Crystal & Space group & System & Theory & Result \\
\hline
tetragonal RbClF & I4/mmm & - & PBE0 & magnetization M 0.0 μ_B/atom \\
orthorhombic MoW$_{2}$Ti$_{3}$B$_{4}$ & Amm2 & - & r²SCAN & atomic volume 11 Å³ per atom \\
triclinic BiSn$_{16}$Cd$_{8}$Be$_{8}$P$_{31}$ & P1 & (01$\bar{1}$) surface plane & r²SCAN & surface energy σ 0.8 J/m^2 \\
triclinic ScSeS & P$\bar{1}$ & - & r²SCAN+rVV10 & atomic volume 21 Å³ per atom \\